Computed values

cubic magnesium monoxide (Fm3̄m) by HSE03 -> calculated smallest direct gap 5.870 eV [experiment: band gap = 8.0 eV (rock-salt, approximate value)]